Simulation summary

Compound	Space group	Case	Theory	Remark	Result
CrVO4-type indium phosphate	-	-	DFT-r2SCAN	-	self-trapped hole (STH) binding energy 0.64 eV; separation between the STH level and the top of the valence band 1.99 eV
tetragonal ordered Hg<sub>0.5</sub>Cd<sub>0.5</sub>Te	I-42d	-	r2SCAN+rVV10	-	volumetric mass density 6.80 g/cm3; formation energy with respect to competing phases 5 meV atom⁻¹; cohesive energy 2.09 eV/atom
Cu31O16	R-3m	-	DFT-r2SCAN	-	formation energy per atom -0.5 eV/atom
hexagonal NbMnSi(11-20)	P-62m	-	DFT-r2SCAN	-	surface formation energy 2.3 J m⁻²
monoclinic Na<sub>3</sub>SbO<sub>4</sub> (sodium orthoantimonate)	P2/c	element: Na	DFT-r2SCAN	-	binding energy of the most weakly bound Na atom 4.22 eV; voltage to remove the most loosely bound sodium atom 4.22 V; decrease in cell volume on removing the least strongly bound Na atom -3.0 Å3; change in net cell magnetisation due to a single neutral Na vacancy 1 μ_B; initial Na extraction voltage 4.22 V
tetragonal Sr<sub>6</sub>In<sub>2</sub>NF	I4/mmm	V<sub>N</sub><sup>×</sup> defect, N-rich	DFT-r2SCAN	-	defect formation energy 3.3 eV
rhombohedral CsSnF<sub>3</sub> (cesium tin fluoride)	R3m	-	DFT-r2SCAN	-	static dielectric constant for point-charge screening 13.1
TcIn22Sc8MgS48	P1, #1	-	DFT-r2SCAN	the magnetic order is undecided	magnetization M 0.0 μ_B/atom
Sr3Ir5Te13	C2/m	-	DFT-r2SCAN	-	volumetric mass density 7.79 g/cm3; formation energy with respect to competing phases 96 meV atom⁻¹; cohesive energy 4.09 eV/atom; D(E<sub>F</sub>) 0.55 per eV per atom
double perovskite Sr<sub>2</sub>TmSbO<sub>6</sub>	-	-	DFT-r2SCAN	-	G-modulus 84 GPa; elastic modulus (E) 213 GPa
monoclinic AlV<sub>3</sub>O<sub>9</sub>(111)	C2/c	-	DFT-r2SCAN	may be polar	surface formation energy 0.7 J m⁻²
ScZrN2	I41/amd	interstitial H	revTPSS	-	change in total magnetic moment of the cell on adding one H atom 0.00 μ_B